Calculated properties

r2SCAN run on ZrMg3 (#65) finished: formation energy = 0.1 eV atom⁻¹